Calculated properties

- ordered W$_{0.5}$Mo$_{0.5}$O$_3$ in P4mm: DFT-PBE lowest ω$_{opt}$(Γ) (< 0 if imaginary) -736.6 cm^-1
- Sn3Si2GeO12 in P2, at 10 GPa: DFT (r2SCAN) lowest ω$_{opt}$(Γ) (< 0 if imaginary) 25.82 cm^-1
- bismuth trisulfide (Bi$_2$S$_3$), sheet: DFT-PBE lowest ω$_{opt}$(Γ) (< 0 if imaginary) 38.82 cm^-1
- LiAu$_2$ in P$\bar{3}$m1: DFT-PBEsol lowest ω$_{opt}$(Γ) (< 0 if imaginary) 36.40 cm^-1
- SnGeSi$_4$N$_8$ in Pm: GFN1-xTB (tight binding) lowest ω$_{opt}$(Γ) (< 0 if imaginary) 90.62 cm^-1
- IrNiRuSi$_6$ in Imm2: PET-OMat-S (machine-learned potential) lowest ω$_{opt}$(Γ) (< 0 if imaginary) 91.73 cm^-1
- ordered Ge$_{0.9}$Si$_{0.1}$ in I$\bar{4}$m2, shear strain of +1.2% between the [001] and [100] directions: Tersoff (force field) lowest ω$_{opt}$(Γ) (< 0 if imaginary) 81.45 cm^-1
- TiSnSSe$_3$, sheet, +2% uniaxial strain along the shortest lattice vector, other dimensions fixed: DFT-PBE lowest ω$_{opt}$(Γ) (< 0 if imaginary) 52.79 cm^-1
- Ta2CN in P-6m2: optB88-vdW lowest ω$_{opt}$(Γ) (< 0 if imaginary) 123.5 cm^-1
- Pt$_4$AgLiIn$_2$ in P4/mmm: PET-OMat-S (machine-learned potential) lowest ω$_{opt}$(Γ) (< 0 if imaginary) 61.91 cm^-1
- GeSnSTe in P4/mmm: DFT-PBEsol lowest ω$_{opt}$(Γ) (< 0 if imaginary) -147.0 cm^-1
- CuTiO$_2$ in R$\bar{3}$m: WC lowest ω$_{opt}$(Γ) (< 0 if imaginary) 116.7 cm^-1
- SnCdSSe in R3m: DFT-PBEsol lowest ω$_{opt}$(Γ) (< 0 if imaginary) 70.55 cm^-1
- In4YB3N8 in P3m1: MACE-MPA-0 (machine-learned potential) lowest ω$_{opt}$(Γ) (< 0 if imaginary) -377.5 cm^-1
- Na$_2$Al$_2$SiGe in P4mm: PET-OMat-S (machine-learned potential) lowest ω$_{opt}$(Γ) (< 0 if imaginary) 94.84 cm^-1
- zinc metastannate (ZnSnO$_3$) in R3c: DFT (r2SCAN) lowest ω$_{opt}$(Γ) (< 0 if imaginary) 109.9 cm^-1, orientationally averaged electronic relative permittivity ε$_r$,∞ 4.325, directionally averaged long-wavelength refractive index 2.080
- TiS2 in P-3m1: PBE+D3(BJ) lowest ω$_{opt}$(Γ) (< 0 if imaginary) 170.8 cm^-1
- CaF2-type cobalt disilicide, (001)-plane biaxial strain: -1.6%: DFT-PBEsol lowest ω$_{opt}$(Γ) (< 0 if imaginary) 325.0 cm^-1
- copper aluminum telluride (CuAlTe$_2$) in P3m1, at a pressure of 2 GPa: DFT (LDA) lowest ω$_{opt}$(Γ) (< 0 if imaginary) 25.40 cm^-1
- BaSrNCl in R3m, fixed BaSrNBr cell: DFT-PBEsol lowest ω$_{opt}$(Γ) (< 0 if imaginary) 71.68 cm^-1
- ScGaAl2N4 in Pm: PET-OMat-S (machine-learned potential) lowest ω$_{opt}$(Γ) (< 0 if imaginary) 147.3 cm^-1
- ordered Ti$_{0.5}$Zr$_{0.5}$C in P4/mmm: rev-vdW-DF2 lowest ω$_{opt}$(Γ) (< 0 if imaginary) 240.2 cm^-1
- Ru$_2$PtNi in P4/mmm: RPBE lowest ω$_{opt}$(Γ) (< 0 if imaginary) 85.40 cm^-1
- ScGaO3 in Pm-3m: MACE-MPA-0 (machine-learned potential) lowest ω$_{opt}$(Γ) (< 0 if imaginary) -230.8 cm^-1
- Mo$_6$BC$_3$ in Amm2: PET-OMAD-S (machine-learned potential) lowest ω$_{opt}$(Γ) (< 0 if imaginary) 111.1 cm^-1
- ordered Ge$_{0.25}$Si$_{0.75}$ in P$\bar{4}$m2, (100)-plane biaxial strain: +2.4%: DFT-PBE lowest ω$_{opt}$(Γ) (< 0 if imaginary) 128.6 cm^-1
- Sr$_2$ZrTiO$_6$ in P4/mmm: DFT-PBEsol lowest ω$_{opt}$(Γ) (< 0 if imaginary) -211.8 cm^-1
- barium monosilicide (BaSi) in Cmcm: DFT-PBE lowest ω$_{opt}$(Γ) (< 0 if imaginary) 73.85 cm^-1
- antimony tribromide (SbBr$_3$) in C2/m, -1.6% axial strain in the [100] direction: PBE+D3(BJ) lowest ω$_{opt}$(Γ) (< 0 if imaginary) 17.20 cm^-1
- PbSrHfSnO$_6$ in Pmmm, at a pressure of 6 GPa: MACE-MPA-0 (machine-learned potential) lowest ω$_{opt}$(Γ) (< 0 if imaginary) -156.7 cm^-1
- cubic rubidium lead triiodide in Pm$\bar{3}$m: DFT-PBEsol lowest ω$_{opt}$(Γ) (< 0 if imaginary) -30.24 cm^-1, n$_e$ − n$_o$ 0.000
- Nb$_3$Mo$_3$CoAg in R3: MACE-MPA-0 (machine-learned potential) lowest ω$_{opt}$(Γ) (< 0 if imaginary) 98.50 cm^-1